At the DD-r²SCAN level, the point defect Sb(Si) in beta-Si3N4 (P63/m) (μ_tot(q = -1) = 0 μB, μ_tot(q = -2) = 1 μB) (remark: it has rearranged away from the named sites; such values missed their lab check) shows a vertical transition energy for radiative electron capture, initial charge state -1 of 0.26 eV, a vertical absorption energy for exciting an electron from the defect at charge -2 to the conduction band of 2.44 eV, an Eem^vert (h⁺ capture, initial q = -2) of 4.51 eV and a Franck-Condon photoionization energy for hole release from charge -1 of 6.69 eV.
At the HSE level, the point defect Ru(Zr) in monoclinic ZrO2 (P21/c) (lowest-energy configuration for each charge state) (remark: the supercell may bias an open shell's anisotropy; not checked against measurements) shows a formation energy shift per percent of tensile biaxial (001) strain, q = -1, at EF = EV of 20 meV/% and a slope of defect formation energy vs. tensile strain, uniaxial stress along [100], charge -1, Fermi level at the valence band edge of -37 meV/%.